| formula | space group | functional | result |
|---|---|---|---|
| monoclinic Ba3 La1 O4 | No. 12 | r2SCAN | Vzz(La) 9.56 ×10²¹ V/m²; η of the EFG at La 0.41; magnitude of the La quadrupole coupling constant 47.6 MHz; highest nuclear quadrupole resonance frequency of lanthanum 10.0 MHz |
| Sr2LaSi6 | P6/mmm | r2SCAN | Vzz(Sr) 0.06 ×10²¹ V/m²; η of the EFG at Sr 0.00; magnitude of the Sr quadrupole coupling constant 0.446 MHz; highest nuclear quadrupole resonance frequency of strontium 0.074 MHz; Vzz(La) -0.93 ×10²¹ V/m²; η of the EFG at La 0.00 |